β-Ga2O3, lithium substitutional on gallium complexed with a sulfur substitutional on oxygen, charge -2, on the O site with 3 Ga at 1.84 to 1.94 Å and the Ga site with 4 O at 1.84 to 1.87 Å, atom: Ga with 5 O at 1.95 to 2.13 Å and 1 S at 2.24 Å, 2.2 Å from the defect by r2SCAN ΔSCF (remark: such values missed their lab check, which had only other elements) => ΔE_B(Ga 2p) relative to the same site in the perfect lattice -0.76 eV, Ga 2p binding energy minus its site-averaged value in the defect-free lattice -0.80 eV, initial-state Ga 2p binding-energy shift with respect to the corresponding site in the pristine crystal -0.51 eV, core-hole screening component of the gallium 2p XPS chemical shift vs. the same crystallographic site in the defect-free crystal -0.25 eV